According to r2SCAN molecular dynamics, the recoil ejection of Mo from the surface of pristine Mo(110) (single trajectory, 8.041 eV recoil of the topmost Mo atom along the outward surface normal, 10 Mo–Mo bonds to the substrate, cell area 0.84 nm², T = 0 K) has an elevation of Mo relative to its starting height at an elapsed time of 14.4 fs of 0.57 Å, an elevation of Mo relative to its starting height at an elapsed time of 26.79 fs of 1.01 Å, an elevation of Mo relative to its starting height at an elapsed time of 43.26 fs of 1.55 Å, an elevation of Mo relative to its starting height at an elapsed time of 62.05 fs of 2.08 Å, an elevation of Mo relative to its starting height at an elapsed time of 80.08 fs of 2.52 Å and an elevation of Mo relative to its starting height at an elapsed time of 105.96 fs of 3.05 Å.